Computed values

1. C₂HgN₂Se₂ [C2/m, No. 12]: DFT (LDA) (remark: doubtful: it includes the strain energy of another functional's geometry) formation enthalpy 0.46 eV atom⁻¹
2. Zn₃Fe₂Ge [P6₃/mmc, No. 194]: DFT-PBEsol formation enthalpy 0.23 eV atom⁻¹